DFT results

2H-aluminum nitride, Zr_Al–S_N pair, charge-state-specific ground-state geometry by DFT-HSE06 (remark: a charge isn't stable at this strain; not checked against measurements) -> shift of the defect formation energy on +1.5% hydrostatic volume change, q = -1, Fermi level pinned at the valence band maximum -447 meV, E_form(ε_biax = +2%) − E_form(ε_biax = 0), (001) plane, q = -1, EF = EV -1017 meV